crystal; case; method; remark; result
a free-standing (112) film of 10 cation layers cut from tetragonal (P42/nmc) ZrO2; indexed on a 3.6 × 3.6 × 5.2 Å cell, bare; r2SCAN+rVV10; not checked against measurements; "average bond length in cation layer 1 from the surface (averaged over both surfaces) 2.090 Å; average bond length in cation layer 2 from the surface (averaged over both surfaces) 2.116 Å; average bond length in cation layer 3 from the surface (averaged over both surfaces) 2.165 Å; average bond length in cation layer 4 from the surface (averaged over both surfaces) 2.143 Å; average bond length in cation layer 5 from the surface (averaged over both surfaces) 2.160 Å"
a-SiO2 slab with 4.1 surface OH per nm²; "reaction [C2H3O2]* + MoOCl4 → Cl* + [C2H3O2]MoOCl3 at a full inhibitor layer of acetic acid (bound by AcOH + OH* → C2H3O2* + H2O; 3.4 per nm²), less one molecule per cell,, 1.45 nm² supercell, gas pressure 10 Pa"; transition-state theory on HSE06-D3(BJ)//r2SCAN+rVV10; "not checked against measurements; from a constrained structure, not a true saddle; one patch of a glass that a learned potential made; the slab has a lower form; with estimated vibrations"; "log10 of net reaction events per site per second at 250 °C, disregarding competing reactions -10.7; log10 of net reaction events per site per second at 400 °C, disregarding competing reactions -8.4; log10 of net reaction events per site per second at 550 °C, disregarding competing reactions -6.9"